{"compound": "Sr2Au", "space_group": "I4/mcm", "method": "LDA (VWN)", "calculated energy band gap [eV]": 0.00}
{"compound": "Zn3Cd4S5Te2", "space_group": "R3m, No. 160", "method": "hybrid DFT (HSE06)", "calculated smallest valence-to-conduction band gap at the same k-point [eV]": 0.514, "harmonic mean of the directional hole effective masses [m₀]": 0.335}
{"compound": "OsMn2Si", "space_group": "F-43m, No. 216", "method": "hybrid DFT (HSE06)", "remark": "not the ground state", "net magnetization [Bohr magnetons per atom]": 2.00}
{"compound": "GaGeIO6", "space_group": "P312, No. 149", "method": "SevenNet-l3i5 (machine-learned potential)", "lowest optical phonon frequency at Γ (imaginary shown as negative) [1/cm]": -91.54}
{"compound": "SnNbTiC", "space_group": "P-6m2, No. 187", "method": "hybrid DFT (HSE06)", "volume per atom [Å3/atom]": 15.1}
{"compound": "Ga4AlAs4N", "space_group": "P1", "method": "DFT (r2SCAN)", "density [g/cm³]": 5.198, "average nearest-neighbor distance [angstrom]": 2.199, "lattice parameter a [angstrom]": 5.419, "cell parameter along the b axis [angstrom]": 6.616, "cell length c [angstrom]": 6.625, "average distance d_avg from N to the 4 nearest atoms [angstrom]": 1.991}
{"compound": "RuInNaH6", "space_group": "P312, No. 149", "method": "DFT-PBEsol", "volume per atom [Å3/atom]": 11.2}
{"compound": "ordered In0.6Ga0.2Al0.2N", "space_group": "R3m, No. 160", "method": "DFT-PBEsol", "remark": "doubtful: the gap is so narrow that the bands may be inverted", "CBM effective mass [m₀]": 0.04}
{"compound": "AlCu2Mg2", "space_group": "Immm, No. 71", "system": "lattice parameters set to Mg2Pd2Al values", "method": "DFT (r2SCAN)", "electron-phonon interaction constant lambda": 0.371, "electron mean free path (EMFP) at 300 K [nm]": 14.69}
{"compound": "ordered Si0.5Ge0.5O2", "space_group": "Pnc2, No. 30", "method": "RPA@r²SCAN", "E_f [eV atom⁻¹]": -2.35}
{"compound": "CrCu2Br6", "space_group": "R-3, No. 148", "system": "lattice parameters set to Cu2MoBr6 values", "method": "rVV10", "lowest optical phonon frequency at Γ (imaginary shown as negative) [1/cm]": 34.73}
{"compound": "VHf3P4", "space_group": "P3m1, No. 156", "system": "lattice parameters set to Hf3TiP4 values", "method": "hybrid DFT (HSE06)", "calculated energy band gap [eV]": 0.00}
{"compound": "Cs2AuCl", "space_group": "P4/mmm", "method": "DFT-PBEsol", "ε(0)": 8.7}
{"compound": "YInSc2N4", "space_group": "P4mm, No. 99", "method": "DFT-PBEsol", "remark": "without LO-TO splitting", "highest-frequency Γ mode without LO–TO splitting [1/cm]": 607}
{"compound": "RbVF6", "space_group": "R-3m", "method": "DFT-PBEsol", "calculated energy band gap [eV]": 3.15}
{"compound": "ordered Ba3Mg0.5Zn0.5O4", "space_group": "R32, No. 155", "method": "MACE-MPA-0 (machine-learned potential)", "volume per atom [Å3/atom]": 19.5}
{"compound": "ordered Ga0.6Al0.4P0.6Sb0.4", "space_group": "Imm2, No. 44", "system": "ε_biax = -3% in the (001) plane", "method": "PET-OMat-S (machine-learned potential)", "remark": "without LO-TO splitting", "highest-frequency Γ mode without LO–TO splitting [1/cm]": 416}
{"compound": "ScNb2Zn", "space_group": "P4/mmm", "method": "DFT (r2SCAN)", "E_f [eV atom⁻¹]": 0.00}
{"compound": "In4ZnN4S", "space_group": "R3m, No. 160", "system": "ε_biax = +1% in the (0001) plane", "method": "DFT-PBEsol", "remark": "without LO-TO splitting", "highest-frequency Γ mode without LO–TO splitting [1/cm]": 578}
{"compound": "PdLaSi", "space_group": "I41md, No. 109", "method": "DFT-PBEsol", "E_f [eV atom⁻¹]": -0.95}
{"compound": "AlTaB4", "space_group": "P6/mmm, No. 191", "method": "DFT (r2SCAN)", "volume per atom [Å3/atom]": 8.8}
{"compound": "Ag3Sc2", "space_group": "I4/mmm, No. 139", "system": "pressure: 7.5 GPa", "method": "PET-OMat-S (machine-learned potential)", "remark": "without LO-TO splitting", "highest-frequency Γ mode without LO–TO splitting [1/cm]": 238}
{"compound": "HfZrTiN3", "space_group": "P63mc", "method": "LAK", "DOS within ~0.4 eV of EF [states/eV per atom]": 0.307}
{"compound": "ordered TaW0.5Mo0.5As2", "space_group": "Amm2, No. 38", "system": "lattice parameters set to Ta2WMoP4 values", "method": "DFT (r2SCAN)", "electron-phonon interaction constant lambda": 0.193, "electron mean free path (EMFP) at 300 K [nm]": 12.03}